Simulation summary

cubic Nb1 Pt1 [Pm-3m] / vdW-DF-cx / electronic density of states near the Fermi level (within about 0.2 eV) 1.513 states/eV per atom / Fermi-surface average of vF 4.472 10⁵ m/s
tetragonal Al2 Mg1 Y3 [P4/mmm] / DFT-PBEsol (remark: without LO-TO splitting) / highest-frequency Γ mode without LO–TO splitting 238 1/cm
tetragonal Al4 Co1 Ni1 Ru2 [P4/mmm], P4/mmm-type order, 100% pairs of dissimilar atoms / DFT-HSE06 / calculated VBM–CBM gap 0.00 eV
monoclinic Pt1 Se3 Sn1 [C2/m] / r2SCAN+rVV10 / crystallographic density Dx 6.816 g/cm3 / mean nearest-neighbour distance 2.487 Å / lattice parameter along the a axis 15.60 Å / lattice parameter b 3.748 Å / unit cell dimension c 9.695 Å / lattice parameter β (conventional cell) 108.7 degrees